DFT results

| Compound | Space group | System | Method | Remark | Result |
|---|---|---|---|---|---|
| MgCu2SnSeTe3 | Cm | - | PET-MAD-S 1.6+D3(BJ) (machine-learned potential) | - | lowest optical phonon at the zone centre (negative if imaginary) 50.96 cm⁻¹ |
| MgTiAuPd | F-43m | - | rVV10 | - | bulk modulus 120 GPa |
| Be2Mg2Se3Te | R3m | -1% uniaxial strain along [1-100] | r2SCAN meta-GGA | - | energy relative to the unstrained cell 0.479 meV/atom; uniaxial stress, positive in tension -0.668 GPa |
| Fe8B3C | P422 | - | SCAN | - | net moment 1.52 μB per atom |
| V4Au2CN | P-3m1 | - | PET-OMAD-S (machine-learned potential) | - | elastic constant C44 85.45 GPa; Poisson's ratio (Hill average) 0.315; longitudinal speed of sound in a polycrystal 5.367 km/s; transverse speed of sound in a polycrystal 2.792 km/s; elastic Debye temperature 406.4 K |
| Ta3Nb5Pt2 | Amm2 | - | r2SCAN meta-GGA | - | calculated band gap 0.00 eV |
| MgGeP2 (magnesium germanium diphosphide) | P-4m2 | - | r2SCAN meta-GGA | - | volume 21.9 Å³ per atom |
| InCu2SiS4 | I-42m | on the lattice of AuCu2SiS4 | DFT (PBEsol) | - | density of states within about 0.2 eV of the Fermi level 0.239 states/eV per atom |
| Cu2SnS3 | Imm2 | -2% biaxial strain in the (001) plane | r2SCAN-L | - | density of states within about 0.2 eV of the Fermi level 0.048 states/eV per atom |
| RbHgInF6 | P312 | - | WC | doubtful: it includes the strain energy of another functional's geometry | energy of formation -2.22 eV per atom |
| W3Zn | Pm-3n | - | r2SCAN meta-GGA | - | volume 15.2 Å³ per atom |
| Ti2AuZn | I4/mmm | - | WC | doubtful: it includes the strain energy of another functional's geometry | energy of formation -0.34 eV per atom |
| MgBe2P2 | P-3m1 | on the lattice of MgBe2As2 | PET-OMat-S (machine-learned potential) | - | lowest optical phonon at the zone centre (negative if imaginary) 130.3 cm⁻¹ |
| LiY2AuO2Te2 | P-4m2 | - | DFT-LDA | - | calculated smallest direct gap 1.362 eV |
| LuMo5 | P4/mmm | - | DFT (PBEsol) | - | density of states within about 0.2 eV of the Fermi level 0.744 states/eV per atom; shear modulus (Hill average) 93.09 GPa; Young's modulus (Hill average) 240.7 GPa; elastic constant C11 367.5 GPa; elastic constant C12 132.4 GPa; elastic constant C13 117.4 GPa |
| Lu2ScInO | P4/mmm | - | DFT (PBEsol) | - | bulk modulus 100 GPa |
| CsNaMg2P2 | P4mm | - | r2SCAN meta-GGA | - | mean lattice thermal conductivity at 300 K 1.995 W/(m K); lattice thermal conductivity across the c axis at 300 K 2.600 W/(m K); lattice thermal conductivity along the c axis at 300 K 0.785 W/(m K); mean lattice thermal conductivity at 300 K with a single isotope of each element 2.008 W/(m K) |
| spinel cadmium aluminum oxide | - | - | rev-vdW-DF2 | - | calculated band gap 2.68 eV |
| CaO4Br2 | Ccce | on the lattice of SrO4Br2 | HSE06+D3 | - | calculated band gap 3.67 eV |
| CsScSe2 | C2/c | - | DFT (PBEsol) | - | hole mass (harmonic mean over directions) 1.290 m_e |
| ZnAl2TiO6 | R3 | - | LDA+U | - | hole mass (harmonic mean over directions) 1.841 m_e; shear modulus (Hill average) 108.2 GPa; Young's modulus (Hill average) 280.4 GPa; elastic constant C11 420.8 GPa; elastic constant C12 189.6 GPa; elastic constant C13 127.1 GPa |
| CaCu2SiS4 | I-42m | - | r2SCAN meta-GGA | doubtful: two programs disagree under PBEsol | mean electron mass 0.92 electron masses |
| InB5P6 | R3 | - | GFN1-xTB (tight binding) | - | bulk modulus 126 GPa |
| HfCuGe | P63/mmc | - | HSE06 hybrid DFT | without LO-TO splitting | top optical phonon 265 cm⁻¹ |